At the r2SCAN level, AlInMnS₄ (space group I4̄, #82) shows a vibrational contribution to the free energy at 50 K of 42 meV per atom, a vibrational contribution to the free energy at 100 K of 39 meV per atom, a vibrational contribution to the free energy at 200 K of 23 meV per atom, a vibrational contribution to the free energy at 298 K of -2 meV per atom, a vibrational contribution to the free energy at 600 K of -119 meV per atom and a vibrational contribution to the free energy at 1000 K of -334 meV per atom.